DFT results

initial complex formed between MoOF4 and HCOOH in the gas phase before protolytic cleavage to MoO(HCOO)F3 and HF, singlet / PW6B95-D3(BJ)//ωB97X-D3(BJ) (remark: not checked against measurements) / enthalpy at 298 K with respect to the infinitely separated reactants -71.6 kJ/mol
a-InGaZnO (In:Ga:Zn = 1:1:4), O atom (bonded to 1 Ga and 3 Zn; to 1 Ga and 2 Zn without the defect; 2.76 Å from the defect) at an O vacancy holding two H (charge +2; as one H on metal and a hydroxyl; the missing O was bonded to 2 Ga and 1 Zn; nearest metals Ga at 1.8 Å, Zn at 1.9 Å, Ga at 2.0 Å, Ga at 3.2 Å and Ga at 3.4 Å) / HSE06 on r2SCAN geometries (remark: such values missed their lab check; a learned potential made the glass) / ¹⁷O quadrupolar coupling constant C_Q -3.64 MHz
SiMe3Cl adsorbed on diamond(100)-(2×1), with one H on each dimer atom, coverage 0.99 per nm², intact / rev-vdW-DF2//r2SCAN+rVV10 (remark: not checked against measurements) / electronic adsorption energy ΔE_ads, exothermic negative -0.32 eV
gaseous Sn(allyl)Me3 / PBE0-D3(BJ) / dipole moment 0.91 D / HOMO energy, E_HOMO -6.47 eV / theoretical ΔE_HOMO-LUMO 6.10 eV / ZPE 466.4 kJ/mol / absolute entropy at 298 K (standard state) 470 J/(mol K) / harmonic wavenumber of the strongest infrared band 778 cm-1
lanthanum aluminum germanide (space group I41md), r2SCAN structure / r2SCAN + Boltzmann transport with a constant relaxation time (remark: this method missed its lab check on Hall coefficients for a constant mean free path) / ordinary R_H at 295 K (H ∥ a, low-field limit, negative if electron-like) -7.11 ×10⁻¹⁰ m³/C / normal Hall coefficient at 295 K in a weak magnetic field parallel to c (negative for n-type conduction) 85.0 ×10⁻¹⁰ m³/C / directional mean of the ordinary Hall coefficient for ω_cτ ≪ 1 at 295 K (R_H < 0 for electrons) 23.6 ×10⁻¹⁰ m³/C
β-Si3N4(0001) with 6.0 OH and 6.0 NH per nm², etch step (*N)2(*NH)SiF + HF(g) + HF(g) → (*N)(*NH)SiF2 + *NH + HF(g) (HF breaking the Si-N back bond (to *N), with a second HF as the proton's relay), 1.50 nm² cell / HSE06-D3(BJ)//r2SCAN+rVV10 with a ωB97M-V cluster correction (remark: not checked against measurements; the surface is metastable, as it has a lower form) / energy change on co-adsorbing the two unreacted molecules (negative means bound) -0.85 eV / reaction energy from separated reactants to separated products -0.01 eV / adsorbed product complex energy with respect to the isolated reactants -0.25 eV
baddeleyite (zirconia), Ge–F defect pair (Ge_Zr–F_i), charge -1, on the O site with 3 Zr at 2.05 to 2.16 Å / DFT-r2SCAN (remark: such values missed their lab check, which had only other elements) / initial-state shift in Zr 3d core-electron binding energy (ΔCEBE) from its perfect-crystal value, for a single atom 2.0 Å from the defect center 0.02 eV / initial-state shift in Zr 3d core-electron binding energy (ΔCEBE) from its perfect-crystal value, for a single atom 2.1 Å from the defect center -0.11 eV / initial-state shift in Zr 3d core-electron binding energy (ΔCEBE) from its perfect-crystal value, for a single atom 3.5 Å from the defect center 0.24 eV / initial-state shift in Zr 3d core-electron binding energy (ΔCEBE) from its perfect-crystal value, for a single atom 3.9 Å from the defect center -0.14 eV
gaseous SiF(NH2)3, name: triaminofluorosilane / binary-encounter-Bethe (BEB) theory on Hartree-Fock orbitals with an ωB97M-V threshold (remark: not checked against measurements) / k_ion (Maxwellian electrons, k_BT = 2 eV) 2.1e-16 m³/s / k_ion (Maxwellian electrons, k_BT = 3 eV) 1.7e-15 m³/s / k_ion (Maxwellian electrons, k_BT = 5 eV) 1.1e-14 m³/s / k_ion (Maxwellian electrons, k_BT = 10 eV) 6.4e-14 m³/s
aqueous hydrolysis of the Si-N bond of Si(NH2)2F-NHSiH3 (Si3N4 cluster model) assisted by ethylenediamine (EDA), 3 further explicit waters, etchant at 1 mol/L, a second alternative to the lowest path found, associative path / ωB97M-V/C-PCM//B3LYP-D4 (remark: this method missed its lab check; ωB97M-V's Si-N barriers are far below those from measured etch rates) / maximum Gibbs energy rise from the reactants or any minimum to a later transition state at 25 °C 68.5 kJ/mol
amorphous In2O3, O atom (bonded to 3 In; 3.54 Å from the defect) at an O vacancy (charge 0; the missing O was bonded to 4 In; nearest metals In at 1.6 Å, In at 1.8 Å, In at 2.2 Å, In at 2.5 Å and In at 3.6 Å) / DFT-r2SCAN (remark: not checked against measurements; a learned potential made the glass; with the core hole its sign may differ) / initial-state O 1s core-level shift (CLS) from the mean O binding energy in the defect-free film -0.39 eV / O 1s binding energy shift in the initial-state approximation, relative to the same atom without the defect 0.33 eV
pristine ruthenium (0001) substrate, Cl atom (bonded to Ga, and to Ru of the surface; one of 3 alike) of intact adsorbed GaCl3, coverage 0.99 per nm² / r2SCAN on r2SCAN+rVV10 geometries (remark: at best metastable, as a reacted form is lower) / ground-state Bader charge of Cl -0.54 e / final-state Bader charge of Cl, including the core-hole charge -0.01 e / change in adsorbate Bader electron population from the ground state to the core-hole state (overestimates electron transfer) 0.61
amorphous In-Zn oxide (In:Zn = 1:2), O atom (bonded to 1 In and 3 Zn at 1.99 to 2.20 Å) (the higher in coupling of 2 such), defect-free, quenched sample 1 / HSE06 on r2SCAN geometries (remark: such values missed their lab check; a learned potential made the glass; the sign means little, as η is near 1) / ¹⁷O quadrupolar coupling constant C_Q 2.63 MHz
Si(100)-(2×1), with one NH2 and one H on each dimer, and every NH2 on the same side of the row, band of the Si-H stretch of SiH bonded to three Si (3 modes per cell) at the reacting site before the step N-H* + HfCl4 → N-HfCl3* + HCl, 1.2 nm² cell / DFT-PBEsol / intensity-weighted ⟨ν̃_harm⟩ 2065 cm-1
low-density amorphous InGaZnO4 (4.75 g/cm³), O atom (bonded to 3 In and 1 Ga; to 2 In and 1 Ga without the defect; 3.49 Å from the defect) at interstitial H (charge +1; as a hydroxyl; nearest metals Zn at 2.4 Å, Ga at 2.5 Å, Ga at 2.6 Å, In at 2.8 Å and In at 3.0 Å) / DFT-r2SCAN (remark: such values missed their lab check; a learned potential made the glass; includes a lasting rearrangement of the glass) / ¹⁷O quadrupolar coupling constant C_Q -3.16 MHz / electric field gradient asymmetry parameter 0.86
monoclinic As2Se3 (space group P21/c), C on As's site, on the 4e site with 3 Se neighbours at a mean 2.42 Å / DFT-HSE06 (remark: not checked against measurements) / most positive stable charge state 1 e / lowest stable charge state -1 e
palladium monosilicide (space group Pnma), slip on (010) with slip vector [100], between atomic planes 1.72 Å apart, axes b < a < c / RPBE on r2SCAN geometries (remark: not checked against measurements) / unstable stacking-fault energy, relaxed only along the normal 1103 mJ/m²